{"compound": "monoclinic zirconia", "system": "Sc_Zr-Si_Zr associate, charge -1, C1 symmetry", "method": "DFT-r2SCAN", "mean distance from Si to 3 O neighbours (for the defect's Si) [Å]": 1.648, "net spin moment [μB]": 0}
{"compound": "subsurface interstitial H under the N-terminated ε-TaN(101̄1) surface", "system": "the most weakly bound atom of an adsorbed layer of 9.5 H atoms/nm² (8 per cell), with the others left on the surface, most stable site 2.15 to 4.3 Å deep", "method": "BEEF-vdW on rescaled rev-vdW-DF2 geometries", "remark": "the same calculation in rev-vdW-DF2 missed its lab check on pure metals", "energy relative to H on the surface [eV]": 0.89}
{"compound": "niobium disilicide", "space_group": "P6₂22, #180", "system": "vacancy-mediated migration of Re, on Nb's site, paired with a vacancy of Nb", "method": "DFT-r2SCAN", "Bader charge of Re (in the lowest state) [e]": -0.57, "magnetic moment of Re (in the lowest state) [μB]": 0, "relaxation volume (in the lowest state) [Å³]": -10.9, "shortest Re-Si distance (in the lowest state) [Å]": 2.56, "shortest Re-Nb distance (in the lowest state) [Å]": 3.22}
{"compound": "non-crystalline In₂O₃", "system": "In atom (bonded to 5 O at 2.03 to 2.46 Å), defect-free, quenched sample 7", "method": "r2SCAN with semicore states", "remark": "such values missed their lab check, which had only other elements; a learned potential made the glass", "quadrupole coupling C_Q of ¹¹⁵In [MHz]": 298}
{"compound": "N adatom on acetylacetonate-covered Rh(111) (1.9 ligands nm⁻²)", "system": "1.57 nm² cell, acac: acetylacetonate", "method": "r2SCAN+rVV10//rev-vdW-DF2", "remark": "the same calculation in rev-vdW-DF2 missed its lab check on clean surfaces; the slab's lower magnetic state isn't used", "formation energy (against NH3(g) and H2(g)) [eV]": 0.35}
{"compound": "the gas-phase dissociative electron attachment e⁻ + La(SiMe3)Cl2 → La(SiMe3)Cl⁻ + Cl", "method": "CCSD(T)//ωB97X-D3(BJ)", "remark": "not checked against measurements; spin-contaminated", "thermochemical threshold energy at 0 K [eV]": 4.17}
{"compound": "a single Cr adatom at a close-packed step of Cu(100)", "method": "DFT-PBEsol", "remark": "the same calculation in r2SCAN+rVV10 missed its lab check on metal adatoms", "adsorption energy at the step's foot, from the free atom (negative if bound) [eV]": -3.227}
{"compound": "SiO₂/GaN (polar faces)", "system": "N atom (bonded to 1 Si at 1.88 Å and 3 Ga at 1.89 to 1.97 Å; bonded to the added Si; 1.6 Å into the GaN from the interface at the Ga face (0001) of GaN) at a Ga dangling bond (backed by three N) with Si in place of the Ga (charge 0; 0.6 Å into the GaN from the interface at the Ga face (0001) of GaN) in a stack", "method": "HSE06 ΔSCF", "remark": "atoms' shifts narrowly missed their lab check; one small model of the interface", "core-level N 1s binding-energy shift (relative to the mean line inside the GaN without the defect) [eV]": -0.42}
{"compound": "SiH₃N(CH₃)₂* → SiH₂N(CH₃)₂* + H*, Ni/Si-terminated NiSi(111), 1.9 acac nm⁻² precoverage", "system": "1.54 nm² cell, acac: acetylacetonate", "method": "harmonic transition-state theory on r2SCAN+rVV10//rev-vdW-DF2", "remark": "the same calculation in rev-vdW-DF2 missed its lab check on clean surfaces' barriers; the saddle has no imaginary mode on a rigid slab; may be too fast, as any rise to the separated fragments isn't counted", "log10 of the reaction probability per collision from the gas (300 °C, if the layer doesn't block it)": -2.1}
{"compound": "amorphous indium-gallium oxide (1:2 In:Ga)", "system": "O atom (bonded to 3 Ga; 3.84 Å from the defect) at interstitial H (charge -1; as H on metal; nearest metals Ga at 1.6 Å, In at 1.9 Å, Ga at 2.9 Å, Ga at 3.3 Å and In at 3.6 Å)", "method": "LAK on r2SCAN geometries", "remark": "such values missed their lab check; a learned potential made the glass; usually not the lowest form at this charge", "quadrupole coupling C_Q of ¹⁷O [MHz]": 4.94}
{"compound": "titanium nitride", "space_group": "Fm3̄m, #225", "system": "Mo randomly substituted for Ti, 12.0 per 100 lattice sites, or 24% of the Ti sites", "method": "DFT-PBEsol", "root-mean-square displacement of the atoms from their lattice sites [Å]": 0.10, "largest principal strain against the perfect crystal at equal volume (in any cell, uncertain by up to 2 points) [%]": 0.3}
{"compound": "H loss from adsorbed cyclopentadienyl to give cyclo[CCHCHCHCH]* and H* on Al-terminated NiAl(100)", "method": "optB88-vdW//rev-vdW-DF2", "remark": "not checked against measurements", "reaction energy (each species adsorbed separately) [eV]": 0.21}